Calculated properties

monoclinic KLaZr$_2$O$_6$ (space group C2/m) by DFT-r2SCAN → ⟨d⟩ from the Zr site to its 5 NNs 2.057 Å